{"compound": "NH₂ on mono-Cl-terminated Ge(100)-(2×1), both dimer atoms carrying one Cl each", "system": "undissociated, 0.78 molecules/nm²", "method": "r²SCAN+rVV10", "remark": "at best metastable, as a reacted form is lower in r2SCAN+rVV10; a bond of the surface opens", "deformation energy of the surface [eV]": 2.07, "deformation energy of the adsorbate [eV]": 0.01, "interaction energy of the deformed adsorbate and surface [eV]": -3.70, "nonlocal dispersion term of the adsorption energy [eV]": -0.18, "zero-point energy change on adsorption [eV]": 0.20, "highest harmonic wavenumber of the adsorbate [cm-1]": 3528}
{"compound": "gaseous ZnEt2(PMe3)", "method": "PBE0-D3(BJ)", "dipole moment [D]": 3.88, "HOMO energy [eV]": -5.85, "calculated HOMO-LUMO gap [eV]": 5.48, "zero-point energy [kJ/mol]": 635.8, "standard entropy at 298 K [J/(mol K)]": 538, "harmonic wavenumber of the strongest infrared band [cm-1]": 3064}
{"compound": "gas-phase reaction AsF3 + NH3 → AsF2(NH2) + HF", "method": "ωB97M-V//PBE0-D3(BJ)", "remark": "not checked against measurements; the barrier from the reactants' complex may be much higher", "activation enthalpy at 298 K (one step, from separated reactants) [kJ/mol]": 55.8, "Gibbs energy of activation at 298 K and 1 bar (one step, from separated reactants) [kJ/mol]": 98, "Gibbs energy of activation at 500 K and 1 bar (one step, from separated reactants) [kJ/mol]": 127, "Gibbs energy of activation at 700 K and 1 bar (one step, from separated reactants) [kJ/mol]": 156}
{"compound": "nickel monosilicide", "space_group": "Pnma", "system": "H interstitial migration, highest-energy TS for 3D migration, H coordination: 1 Ni + 3 Si", "method": "DFT-r2SCAN", "vibrational energy ħω of H in the fixed host (lower of two modes across the path) [meV]": 85, "vibrational energy ħω of H in the fixed host (higher of two modes across the path) [meV]": 212}
{"compound": "I2 stacking fault on (0001) in a random wurtzite Al0.667In0.333N alloy", "system": "segregation not included", "method": "HSE06 on r²SCAN geometries", "remark": "the same calculation in r2SCAN missed its lab check; one plane may not have kept its fault", "fault energy [mJ/m²]": 127}
{"compound": "gas-phase reaction GeH3(hmds) → GeH2 + SiMe3(NHSiMe3)", "system": "hmds: bis(trimethylsilyl)amido", "method": "CCSD(T)//PBE0-D3(BJ)", "remark": "not checked against measurements", "activation enthalpy at 298 K (one step) [kJ/mol]": 223.8}
{"compound": "self-supporting (001)-cut sheet of tetragonal anatase (I41/amd) TiO₂ made up of 6 layers of cations", "system": "2×2 cell, with 1 × (3 O replaced by 2 N) on each face per 57 Å² cell", "method": "one-shot HSE06 on r²SCAN+rVV10 orbitals and geometries", "remark": "this method missed its lab check; the k-mesh can miss a band edge", "ionisation energy (from the bulk band edge, mean of both faces) [eV]": 7.97}
{"compound": "gas-phase dissociation ZnPh → Zn + Ph", "method": "B2GP-PLYP-D3(BJ)//ωB97X-D3(BJ)", "remark": "not checked against measurements", "bond dissociation energy at 0 K [eV]": 1.12}
{"compound": "the gas-phase dissociation MgEt2⁺ → MgEt⁺ + C2H5", "method": "ωB97M-V//ωB97X-D3(BJ)", "remark": "not checked against measurements", "dissociation energy at 0 K [eV]": 1.19}
{"compound": "amorphous InGaZnO4 (cooled at 270 K/ps)", "system": "Zn atom (with a share of the trapped electrons; neighbours O at 1.96, 2.10 and 2.49 Å; nearest metal Ga at 2.60 Å; 2.11 Å from the defect) at an O vacancy holding one H (charge -1; as H on metal; the missing O was bonded to 2 In and 2 Zn; nearest metals Zn at 1.8 Å, In at 2.1 Å, Zn at 2.1 Å, In at 2.4 Å and Ga at 3.3 Å)", "method": "LAK ΔSCF on r²SCAN geometries", "remark": "not checked against measurements; a learned potential made the glass; it may ionize in a larger cell; metals trap two of the electrons, and in HSE06 such forms are almost never as stable as charge +1; without the cell's charged background, about 0.2 eV higher per unit of positive charge", "core-level Zn 2p binding-energy shift (relative to its element's mean in the defect-free film) [eV]": 0.10}
{"compound": "Ru(0001) (clean surface)", "system": "(1,3-cyclohexadiene)(p-cymene)ruthenium adsorbed on a full inhibitor layer of (dimethylamino)trimethylsilane (bound by SiMe3(NMe2) → SiC5H14N* + ½ H2; 1.9 per nm²), less one molecule per cell,, 1.57 nm² surface unit cell, gas-phase pressure of 10 Pa", "method": "transition-state theory on rev-vdW-DF2//r²SCAN+rVV10", "remark": "not checked against measurements; with estimated vibrations", "log10 of the equilibrium fractional coverage by the intact molecule, ignoring reactions (250 °C)": 0.0}
{"compound": "non-crystalline Si₃N₄ with 4.3 surface NH₂ and 4.3 surface NH per square nanometer", "system": "reaction C5H9O2* + H2O → tBuCOOH + OH* at a full inhibitor layer of pivalic acid (bound by tBuCOOH + NH2* → C5H9O2* + NH3; 3.4 per nm²), 1.16 nm² of surface per supercell", "method": "HSE06-D3(BJ)//r²SCAN+rVV10", "remark": "r2SCAN+rVV10 missed its lab check on layers' densities and losses; a higher saddle may lie on the way; its edge-sharing tetrahedra may be unusually reactive; one patch of a glass that a learned potential made; the slab has a lower form", "activation barrier (from the adsorbed state) [eV]": 1.08, "transition-state energy (relative to the separated reactants) [eV]": 0.75}
{"compound": "layered hexagonal (held flat) AlN with In on 16.7% of the cation sites, with the dopants filling adjacent basal planes in turn", "system": "stress-free, Al40In8N48 cell", "method": "r²SCAN+rVV10", "effective coordination number of Al": 4.5, "mean bond length of Al [Å]": 1.964, "effective coordination number of In": 4.2, "mean bond length of In [Å]": 2.074, "effective coordination number of N": 4.3, "mean bond length of N [Å]": 1.976}
{"compound": "ruthenium monosilicide", "space_group": "Pm3̄m", "system": "S interstitial migration, highest-energy TS for 3D migration, S coordination: 3 Si + 2 Ru", "method": "DFT-r2SCAN", "vibrational energy ħω of S in the fixed host (lower of two modes across the path) [meV]": 60, "vibrational energy ħω of S in the fixed host (higher of two modes across the path) [meV]": 75}
{"compound": "H impurity at the bcc Mo Σ9 (221)[11̄0] symmetric tilt GB", "system": "interstitial dopant, areal concentration 1.12×10¹⁸ m⁻²", "method": "r²SCAN + Landauer transport", "remark": "this method missed its lab check on pure metals' clean boundaries; may not be converged", "specific resistance added to the clean boundary's [fΩ m²]": 0, "specific resistance [fΩ m²]": 0.893, "mean electron reflection probability [%]": 51.7, "Landauer conductance per area [×10¹⁵ S/m²]": 0.5784}
{"compound": "H-terminated Si₀.₅Ge₀.₅(100)-(2×1) (one H per dimer atom)", "system": "reaction BuSH → SBu* + H* (by S-H scission, opening one of the surface's Si-Ge bonds; BuSH = butanethiol), 1.22 nm² of surface per supercell", "method": "HSE06-D3(BJ)//r²SCAN+rVV10", "remark": "r2SCAN+rVV10 missed its lab check on barriers; a higher saddle may lie on the way; one random arrangement of the alloy; the saddle covers only part of the step", "activation barrier (from the adsorbed state) [eV]": 1.15, "transition-state energy (relative to the separated reactants) [eV]": 0.66}